First-principles data

Crystal, System, Theory, ⟨Ge–N⟩ [Å], Smallest intermolecular N–H separation [Å], min. intermol. H-H dist. [Å], Smallest intermolecular Ge–H separation [Å]
solid C12H32GeN4 (SMILES CC(C)[NH][Ge]([NH]C(C)C)([NH]C(C)C)[NH]C(C)C), "molecular crystal, space group C2, 1 formula unit per primitive cell, hypothetical packing copied from the Si analogue", rev-vdW-DF2, 1.849, 2.32, 2.23, 3.33